Simulation summary

| crystal | system | theory | remark | result |
|---|---|---|---|---|
| bare Mo(110) | full inhibitor layer of 1-hexene (bound by BuCHCH2 → BuCHCH2*), 1.54 nm² cell, 3.3 molecules per nm² | RPBE//r2SCAN+rVV10 | r2SCAN+rVV10 missed its lab check on layers' densities and losses; another form of the layer is likelier | mean reaction energy per molecule -0.37 eV |
| OH-terminated amorphous HfO₂ (6.7 OH nm⁻²) | reaction O-[C3H9Si]* + LaCp3 → O-La(C5H5)2* + [C3H9Si]C5H5 (LaCp3 = tris(cyclopentadienyl)lanthanum) at a full inhibitor layer of (dimethylamino)trimethylsilane (bound by SiMe3(NMe2) + H* → SiC3H9* + C2H7N; 2.5 per nm²), less one molecule per cell,, 1.19 nm² cell, gas at 10 Pa | transition-state theory on r2SCAN+rVV10 | not checked against measurements; a spectator ligand has slipped on or left its metal; one patch of a glass that a learned potential made; with estimated vibrations | log10 of the prefactor of the reaction from the adsorbed state in s⁻¹ (250 °C) 13.1; log10 of the rate constant of the reaction from the adsorbed state in s⁻¹ (250 °C) -11.8 |
| clean (111) surface of copper | reaction [C4H9S]* + Ru(PhEt)(Et-chd) → [C4H9S]Ru(PhEt)* + Et-chd (Ru(PhEt)(Et-chd) = (1-ethyl-1,4-cyclohexadiene)(ethylbenzene)ruthenium) at a full inhibitor layer of butanethiol (bound by BuSH → C4H9S* + ½ H2; 6.1 per nm²), 1.48 nm² cell, gas at 10 Pa | transition-state theory on r2SCAN+rVV10 | not checked against measurements; from a constrained structure, not a true saddle; its electronic state is in doubt; the final products' energy is unknown; with estimated vibrations | log10 of the net rate per site in s⁻¹, ignoring competing reactions (150 °C) -84.5; log10 of the net rate per site in s⁻¹, ignoring competing reactions (250 °C) -68.3; log10 of the net rate per site in s⁻¹, ignoring competing reactions (350 °C) -57.2 |
| clean (110) surface of tungsten | reaction C4H4N* + H2O → pyrrole + OH* at a full inhibitor layer of pyrrole (bound by pyrrole → C4H4N* + ½ H2; 4.7 per nm²), 1.48 nm² cell | r2SCAN+rVV10 | - | zero-point correction to the transition-state energy (relative to the separated reactants) -0.01 eV |
| low-cristobalite SiO₂(101) carrying 4.9 surface-bound Cl per nm² | reaction Mo(PhEt)2 → Mo(PhEt)* + PhEt (Mo(PhEt)2 = bis(ethylbenzene)molybdenum), 1.63 nm² cell | r2SCAN+rVV10 | not checked against measurements | reaction energy (from the separated reactants to the separated products) 2.22 eV |
| β-Si3N4(0001) with 6.0 Si-H and 6.0 NH per nm² | reaction Si-H* + HfCp(NMe2)3 → Si-NMe2* + HfH(C5H5)(NMe2)2 (HfCp(NMe2)3 = (cyclopentadienyl)tris(dimethylamido)hafnium), 1.50 nm² cell | HSE06-D3(BJ)//r2SCAN+rVV10 | not checked against measurements | reaction energy (from the separated reactants to the adsorbed products) -0.89 eV; reaction energy (from the separated reactants to the separated products) 0.12 eV; desorption energy of the gaseous product 1.01 eV |
| clean (0001) surface of ruthenium | reaction Cu(hfac)2 → Cu(hfac)* + hfac* (Cu(hfac)2 = bis(hexafluoroacetylacetonato)copper) at a full inhibitor layer of aniline (bound by aniline → C6H6N* + ½ H2; 1.9 per nm²), 1.57 nm² cell, gas at 10 Pa | transition-state theory on optB88-vdW//r2SCAN+rVV10 | not checked against measurements; from a constrained structure, not a true saddle; with estimated vibrations | log10 of the reverse rate constant in s⁻¹ (250 °C) 6.6; log10 of the reaction probability per collision (250 °C) 0.0 |
| clean C54-TiSi₂(001) | reaction Ru(C6H6)(chd) → C12H13Ru* + H* (by C-H scission; Ru(C6H6)(chd) = (benzene)(1,3-cyclohexadiene)ruthenium), 1.57 nm² cell | optB88-vdW//r2SCAN+rVV10 | r2SCAN+rVV10 missed its lab check on barriers; a higher saddle may lie on the way; the slab has a lower form | transition-state energy (relative to the separated reactants) -2.49 eV |